{"compound": "Ti4S5O", "space_group": "C2", "method": "PBEsol", "remark": "doubtful: the cell and its end members may not have kept one structure", "energy of mixing from Ti2O3 and Ti2S3 in the Immm structure [meV/atom]": 97.28}
{"compound": "monoclinic Ti2SO2", "space_group": "C2", "method": "HSE06", "remark": "doubtful: the cell and its end members may not have kept one structure", "energy of mixing from Ti2O3 and Ti2S3 in the Immm structure [meV/atom]": 187.9}
{"compound": "monoclinic Ti4S3O3", "space_group": "C2", "method": "AM05+U", "remark": "doubtful: it includes the strain energy of another functional's geometry", "energy of mixing from Ti2O3 and Ti2S3 in the Immm structure [meV/atom]": 109.8}